* ordered AlP0.5Sb0.5 (space group R3m), Sn dopant on a Sb site, 1/7 substitution: GGA-PBE computed HOMO-LUMO gap 0.000 eV